Calculated properties

[rev-vdW-DF2//r²SCAN+rVV10] otherwise H-covered 3C-SiC(001)-2×1, reaction BH3(g) → BH2* + H* (dissociative adsorption) at the two atoms of one dimer (bare Si and bare Si), 1.52 nm² cell (remark: not checked against measurements): pre-reaction adsorption energy, negative when bound = -1.70 eV, energy of the product relative to the separated reactants = -3.30 eV
[HSE06-D3(BJ)//r²SCAN+rVV10] otherwise H-covered Si0.25Ge0.75(001)-2×1, strained to the lattice of Si (−3.0%), reaction Ge2H6(g) → GeH3* + GeH3* (dissociative adsorption) at the two atoms of one dimer (bare Si and bare Si), 2.36 nm² cell (remark: not checked against measurements; one random arrangement of the alloy): pre-reaction adsorption energy, negative when bound = -0.75 eV, energy of the product relative to the separated reactants = -2.86 eV
[RPBE//r²SCAN+rVV10] hydroxylated rutile SnO2 (110) surface with terminal and bridging OH densities of 4.7 and 4.7 nm⁻² respectively, reaction O-H* + SnCl2 → O-SnCl* + HCl (first ligand exchange), surface supercell of 1.29 nm² (remark: not checked against measurements; other bonds change too; sensitive to the slab's thickness): pre-reaction adsorption energy, negative when bound = -0.38 eV
[rev-vdW-DF2//r²SCAN+rVV10] amorphous SiO2 surface with 1.4 free OH/nm², etch step (*O)SiF3 + H2O(g) → *OH + SiF3(OH)(g) (H2O breaking the last Si-O back bond; once the site has reacted with 2 HF), Si center with bond distances of 1.56, 1.57 and 1.58 Å to F and 1.59 Å to O before reaction, 1.59 Å bond cleaved, 1.45 nm² simulation cell (remark: not checked against measurements; one patch of a glass that a learned potential made; one site of one small amorphous model; the surface is metastable, as it has a lower form): initial-state adsorption energy E_ad (negative for binding) = -0.55 eV, ΔE (separated reactants → separated products) = 0.39 eV, reaction energy from separated reactants to adsorbed products = -0.36 eV, desorption energy E_des of the volatile product = 0.74 eV
[RPBE//r²SCAN+rVV10] H/Ge(100)-(2×1) with H-Ge-Ge-H dimers, etch step (*Ge)2Ge(OH)2 + HF(g) → (*Ge)GeF(OH)2 + *GeH (HF breaking the Ge-Ge back bond; once the site has reacted with 1 H2O), in-plane cell area of 1.28 nm² (remark: not checked against measurements): initial-state adsorption energy E_ad (negative for binding) = -0.20 eV, E(product) − E(separated reactants) = 0.26 eV
[ωB97M-V//r²SCAN+rVV10] OH-covered bixbyite Y2O3(111), bridging OH site density 3.1 per nm², reaction O-H* + WF6 → O-WF5* + HF (first ligand exchange), surface supercell of 1.94 nm² (remark: not checked against measurements; a more strongly bound state lies off this path): pre-reaction adsorption energy, negative when bound = -3.32 eV
[rev-vdW-DF2//r²SCAN+rVV10] fluorinated wurtzite ZnO(10-10), with 11.9 F per nm², ligand transfer F* + BCl3 → Cl* + BFCl2, which hands Cl to a top Zn atom (originally bonded to 4 F and 1 O; already with 1 Cl in place of as many F), 1.34 nm² cell (remark: not checked against measurements; the surface is metastable, as it has a lower form): binding energy of the reactant on the surface before reaction (negative if bound) = -0.33 eV, ΔE_rxn (separated reactants → separated products) = -0.98 eV, reaction energy from the separated reactants to the adsorbed products, before desorption = -1.26 eV, desorption energy of the product molecule = 0.28 eV
[HSE06-D3(BJ)//r²SCAN+rVV10] clean Si0.5Ge0.5(001)-(2×1) strained to Si (−2.0%), reaction PH3(g) → PH2* + H* (dissociative adsorption; PH2 goes to the Si atom and H to the Ge atom) at the two atoms of one dimer (bare Si and bare Ge), surface supercell of 2.36 nm² (remark: not checked against measurements; one random arrangement of the alloy): pre-reaction adsorption energy, negative when bound = -1.37 eV, energy of the product relative to the separated reactants = -1.89 eV
[HSE06-D3(BJ)//r²SCAN+rVV10] bromine-terminated Si(111) surface, reaction H(g) + Br* → HBr(g) (abstraction by a radical) at a surface Si atom, surface supercell of 1.15 nm² (remark: not checked against measurements; its electronic state is in doubt): pre-reaction adsorption energy, negative when bound = -0.32 eV
[HSE06-D3(BJ)//r²SCAN+rVV10] bare ZrO2(-111) (monoclinic), reaction Ti(OiPr)4 → Ti(OiPr)3* + OiPr* (dissociative adsorption), simulation cell of area 1.33 nm² (remark: not checked against measurements): reactant E_ad (negative for exothermic adsorption) = -4.13 eV, energy of reaction from isolated reactants to product = -4.04 eV, reaction energy from the separated reactants to the product, at the best site found = -4.14 eV
[ωB97M-V//r²SCAN+rVV10] fluorinated α-Al2O3 (0001) surface with an F coverage of 15.3 nm⁻², ligand transfer F* + BI3 → I* + BFI2, which hands I to a top Al atom (originally bonded to 3 O and 3 F), cell area 1.37 nm² (remark: not checked against measurements): binding energy of the reactant on the surface before reaction (negative if bound) = -0.46 eV, net reaction energy including product desorption, relative to the separated reactants, for the lowest-energy surface form found = 0.96 eV
[RPBE//r²SCAN+rVV10] clean (001)-oriented slab of monoclinic HfO2, etch step Cl2(g) → Cl (on 1 Hf and 1 O) + Cl (on 2 Hf), with the surface's Hf-O formed, and Hf-O parted (Cl2 breaking its Cl-Cl bond), cell area 1.06 nm² (remark: not checked against measurements; the surface is metastable, as it has a lower form): binding energy of the reactant on the surface before reaction (negative if bound) = -0.11 eV, E(product) − E(separated reactants) = -0.59 eV
[ωB97M-V//r²SCAN+rVV10] LaF3(0001) facet, ligand transfer F* + Ga(NMe2)3 → NMe2* + GaF(NMe2)2, which hands NMe2 to a top La atom (originally bonded to 9 F), cell area 1.33 nm² (remark: not checked against measurements): binding energy of the reactant on the surface before reaction (negative if bound) = -1.90 eV, ΔE_rxn (separated reactants → separated products) = 1.17 eV, reaction energy from the separated reactants to the adsorbed products, before desorption = -0.26 eV, desorption energy of the product molecule = 1.42 eV
[rev-vdW-DF2//r²SCAN+rVV10] hydroxylated anatase-phase TiO2 (001), terminal OH site density 4.7 per nm², reaction O-H* + Ti(OEt)4 → O-Ti(OEt)3* + EtOH (first ligand exchange), surface supercell of 1.28 nm² (remark: not checked against measurements): pre-reaction adsorption energy, negative when bound = -1.66 eV, reaction energy at the most stable site found, from separated reactants to separated products = -1.26 eV
[rev-vdW-DF2//r²SCAN+rVV10] clean GaAs(110), etch step CHF3(g) → CHF2 (on 1 As) + F (on 1 Ga) (CHF3 breaking its C-F bond), in-plane cell area of 1.35 nm² (remark: not checked against measurements): initial-state adsorption energy E_ad (negative for binding) = -0.22 eV, E(product) − E(separated reactants) = -0.62 eV
[rev-vdW-DF2//r²SCAN+rVV10] GaF3(01-12) + 1 GaF3 unit, ligand transfer F* + Hacac → acac* + HF, which hands acac to the added Ga atom (originally bonded to 6 F), cell area 2.01 nm² (remark: not checked against measurements): binding energy of the reactant on the surface before reaction (negative if bound) = -1.88 eV, reaction energy from the separated reactants to the adsorbed products, before desorption = -0.77 eV, net reaction energy including product desorption, relative to the separated reactants, for the lowest-energy surface form found = -0.68 eV